- (110) 180° DW in polar Pca21-phase Zr0.75Hf0.25O2, with the tetragonal pattern kept and the polar layers in register, cations ordered with one Hf in each 12-atom cell: r2SCAN+rVV10 (remark: not checked against measurements) change in polarization across the wall, with oxygen staying in its cation tetrahedron 107.8 μC cm⁻², wall-normal expansion 1 pm
- gas-phase reaction Al(N(CH3)2)2(MeCp) → AlH(N(CH3)2)2 + cyclo[C(CH2)CHCHCHCH]: ωB97M(2)//PBE0-D3(BJ) (remark: not checked against measurements) molar reaction enthalpy at 298 K 169.1 kJ mol⁻¹
- monoclinic indium gallium zinc oxide (P2/m, no. 10), F–F complex (F_i–F_i), Ga and Zn ordered in rows, charge -2, on the O site with 2 Ga at 1.90 Å and 2 Zn at 1.99 to 2.34 Å, atom: O with 1 Ga at 1.81 Å and 2 Zn at 1.97 to 2.00 Å, part of the defect: r2SCAN meta-GGA net Bader charge on O in the ground state -1.29 e
- cluster of 3 Ta atoms on graphene, best structure from the search, no reaction with the substrate: DFT (PBEsol) (remark: the same calculation in r2SCAN+rVV10 missed its lab check) Eb/n relative to isolated adatoms (positive = attractive) 2.88 eV, single-atom removal energy, referenced to an isolated adatom on the surface 4.96 eV, energy per atom relative to the bulk metal 3.86 eV, average energy per atom needed to remove all atoms of the cluster from the surface to vacuum as free atoms 5.07 eV
- removal of the CH3C(O)CHC(CH2)O ligand from adsorbed Ru(CH3C(O)CHC(CH2)O) on Ru(10-11) to form Ru* + CH3C(O)CHC(CH2)O*: harmonic transition-state theory on optB88-vdW//rev-vdW-DF2 (remark: the same calculation in rev-vdW-DF2 missed its lab check on barriers) log10(kf/s⁻¹) at 200 °C 5.8, log10(kf/s⁻¹) at 300 °C 7.0, log10(kf/s⁻¹) at 400 °C 8.0, log10 of the reverse rate constant in s⁻¹ at 300 °C, per site at unit coverages 4.6
- Si(001) with an overlayer of Si3N4, N atom (bonded to 3 Si at 1.76 to 1.79 Å; 4.3 Å into the amorphous Si3N4 from the interface) in a stack: r2SCAN ΔSCF on HSE06 geometries (remark: atoms' shifts narrowly missed their lab check; one small model of the interface) N 1s core-level shift with respect to the mean binding energy in the a-Si3N4 interior 0.38 eV
- bixbyite indium sesquioxide, substitutional Ga on the In site (Ga_In), site 8a, first coordination shell 6 × O, average site–O distance 2.18 Å: r2SCAN meta-GGA (remark: this charge state isn't settled) QTAIM charge of the Ga atom with the defect in the +2 charge state 1.99 e
- gaseous BN, name: boron mononitride: ωB97M-V//ωB97X-D3(BJ) E(cation//cation) − E(cation//neutral) -0.28 eV, change in anion energy upon geometry optimization from the neutral structure -0.07 eV
- B4 zinc(II) oxide, substitutional Pt on the Zn site (Pt_Zn), q = +1, S = 1/2, approximate Cs symmetry: PBEsol on HSE06 geometries total oxygen spin population 0.43 electrons, total platinum spin population 0.46 electrons, total zinc spin population 0.12 electrons
- zinc-blende GaP (F-43m), interstitial Co, with the pure elements as reservoirs: rev-vdW-DF2 with HSE06 band edges (remark: a lower state may be missing; not checked against measurements) formation energy for EF in the middle of the band gap 2.30 eV, preferred defect charge q with the electron chemical potential at mid-gap 0.00 e
- electron-impact ion-pair formation of Hf⁺ and I⁻ from gas-phase HfI: B2GP-PLYP-D3(BJ)//ωB97X-D3(BJ) (remark: not checked against measurements; spin-contaminated; an atom's spin-orbit lowering may be too small) 0 K thermochemical threshold energy 7.14 eV
- diamond cubic elemental silicon (Fd-3m, no. 227), C–N complex (C_i–N_i), charge 0, spin 1/2, about Cs symmetry, nucleus: Si with 1 C at 1.79 Å and 3 Si at 2.33 to 2.39 Å, 1.79 Å from the atom with the most spin: HSE06 hybrid DFT (remark: the isotropic part lacks core polarization) isotropic part of the ²⁹Si hyperfine tensor 31.2 MHz, anisotropic ²⁹Si hyperfine constant b (A∥ = a + 2b) 0.95 MHz
- amorphous In-Ga-Zn oxide (In:Ga:Zn = 1:1:2), O atom (bonded to 1 In and 2 Zn; 2.93 Å from the defect) at interstitial H (charge -1; as H on metal; nearest metals Zn at 1.7 Å, Zn at 1.7 Å, Zn at 2.7 Å, In at 2.9 Å and Zn at 3.0 Å): r2SCAN meta-GGA (remark: such values missed their lab check; a learned potential made the glass; usually not the lowest form at this charge) ¹⁷O quadrupole coupling constant (C_Q) 5.77 MHz, asymmetry parameter η of the electric field gradient tensor 0.44
- P–Ge pair (neutral atoms, isolated), lowest-energy state found, zero impact parameter, as a function of c.m. collision energy: scalar-relativistic LDA (remark: not checked against measurements) distance of closest approach r0 at E = 1000 eV 0.4902 Å, distance of closest approach r0 at E = 3000 eV 0.3248 Å
- NH3 on GaN(10-10) with full OH coverage of the top Ga atoms and full H coverage of the top N atoms (one per atom), undissociated, 1.01 molecules/nm²: ωB97M-V//r2SCAN+rVV10 (remark: not checked against measurements) Ead (negative values indicate attraction to the surface) -0.49 eV
- gas-phase reaction BMe2(NHEt) → BMe2(NH2) + C2H4: transition-state theory on r2SCAN-D4//PBE0-D3(BJ) (remark: not checked against measurements) log10 k∞ (s⁻¹) at 200 °C -24.6, log10 k∞ (s⁻¹) at 300 °C -17.9, log10 k∞ (s⁻¹) at 400 °C -13.2